SOGGA run on V15Co in Cmmm, Mn substituting for V (site 2 of 7), 6.67% Mn finished: average DOS within approximately ±0.4 eV of the Fermi level = 1.326 states/eV per atom
optPBE-vdW run on V5W4Cr in P4/mmm, (101) surface, 11.8 Å film finished: average DOS within approximately ±0.2 eV of the Fermi level = 0.929 states/eV per atom
DFT (r2SCAN) run on CaV2O5 in No. 11, Na replacing Ca (Na_Ca), substituted fraction x = 1/4 finished: cell parameter a = 4.904 Å, lattice constant b = 3.574 Å, lattice parameter c = 11.30 Å, mean dopant–neighbour distance over the 8 closest atoms = 2.535 Å, atomic volume change ΔΩ/Ω_0 = -0.535 %
DFT (r2SCAN) run on NaNiO2 in No. 59, (010) facet, 9.0 Å thick film finished: E_vac − E_VBM = 4.18 eV
DFT (PBEsol) run on LaAl2Si2 in No. 139, neutral missing La atom (VLa), 45-atom simulation cell finished: average DOS within approximately ±0.4 eV of the Fermi level = 0.473 states/eV per atom
hybrid DFT (HSE06) run on Ir4Al in No. 87 (remark: doubtful: it includes the strain energy of another functional's geometry) finished: formation energy per atom = -0.38 eV per atom
DFT (PBEsol) run on Hf2PdP2 in No. 194 finished: single-crystal elastic constant C33 = 206.2 GPa, single-crystal elastic constant C44 = 93.75 GPa, Poisson's ratio (Voigt–Reuss–Hill average) = 0.333, v_L (polycrystal) = 4.949 km/s, S-wave velocity of the polycrystalline material = 2.480 km/s, Debye temperature derived from elastic moduli = 324.8 K
PET-OMat-S (machine-learned potential) run on Ag8Zn2Ga in No. 12 finished: formation energy per atom = -0.04 eV per atom
mTASK run on La4Y2O9 in P1, F substituting for O (site 8 of 9), 1 in 18 finished: total magnetization of the cell = 1 Bohr magnetons, maximum local spin moment = 0.170 Bohr magnetons
DFT (PBEsol) run on C15 ScAl2 in No. 227, Cd replacing Al (CdAl), substituted fraction x = 1/16 finished: average DOS within approximately ±0.4 eV of the Fermi level = 0.596 states/eV per atom
DFT (PBEsol) run on Ba2Pt2Al3 in No. 12 finished: bulk modulus = 69 GPa
DFT (PBEsol) run on Ge6TeSe5 in Cm, (010) surface, 5.9 Å film finished: electron affinity χ = 4.10 eV
SevenNet-l3i5 (machine-learned potential) run on MgAlFe2Ni4C2 in No. 139 finished: bulk modulus = 180 GPa
hybrid DFT (HSE06) run on delafossite LaCuO2, Ga replacing Cu (GaCu), substituted fraction x = 1/8 finished: calculated max. energy gap near E_F = 2.206 eV, calculated energy gap between occupied and unoccupied states = 2.206 eV
DFT (r2SCAN) run on Pb2CdSTe2 in No. 164, (10-10) facet, 11.3 Å thick film finished: E_surf = 0.36 J/m2
MACE-MPA-0+D3(BJ) (machine-learned potential) run on NbN in No. 109, (110) facet, 5.1 Å thick film finished: E_surf = 3.42 J/m2
r2SCAN0 run on In2Ga3Al3Sb8 in No. 1, As replacing Sb (AsSb) (site 6 of 8), substituted fraction x = 1/16 finished: calculated max. energy gap near E_F = 1.458 eV, calculated energy gap between occupied and unoccupied states = 1.458 eV
hybrid DFT (HSE06) run on ScGeNbO6 in P42nm, neutral Ge vacancy, 36-atom cell finished: calculated max. energy gap near E_F = 1.572 eV, calculated energy gap between occupied and unoccupied states = 1.369 eV, total magnetization of the cell = 4 Bohr magnetons, maximum local spin moment = 0.811 Bohr magnetons
HISS run on SrPdZnGa in No. 160 finished: average DOS within approximately ±0.4 eV of the Fermi level = 0.337 states/eV per atom
DFT (PBEsol) run on VPt2Pd6 in No. 69 (remark: without LO-TO splitting) finished: highest optical phonon frequency at Γ = 218 cm⁻¹
DFT (PBEsol) run on HgSe, neutral Hg vacancy in a sheet, 32-atom cell, Hg-rich finished: ΔE_f = 1.22 eV
DFT (PBEsol) run on MnNi2Al3 in No. 123, (110) facet, 5.9 Å thick film finished: mean distance to the closest neighbouring atom = 2.444 Å, vertical distance between the film's topmost and bottommost nuclei = 4.317 Å, min. internuclear distance = 2.377 Å
PET-OMAD-S (machine-learned potential) run on Hf4SiP in No. 124, (101) facet, 6.0 Å thick film finished: E_surf = 2.06 J/m2
PET-OMAD-S (machine-learned potential) run on SrZn2GaGe in No. 42 finished: V/N = 19.5 Å^3/atom